Calculated properties

formula  symmetry  case  theory  calculated band gap [eV]
Bi2O2Te  I4/mmm  (101) surface, 11.4 Å film  r2SCAN+D4  0.8